Simulation summary

Q: What does r2SCAN meta-GGA give for hexagonal Sc-Tc-Ni compound Sc2Tc3Ni in #194?
A: The heat of formation is -0.36 eV per atom.

Task: estimate the r2SCAN+rVV10 result for orthorhombic sodium aluminum antimonide NaAlSb4 in #62.
Answer: heat of formation -0.21 eV per atom

Task: estimate the r2SCAN meta-GGA result for ThRuH2 in P-6m2.
Answer: heat of formation -0.12 eV per atom

Q: What does r2SCAN meta-GGA give for rhombohedral ThZr6Ni7In3PbBi3 in #146?
A: The heat of formation is -0.54 eV per atom.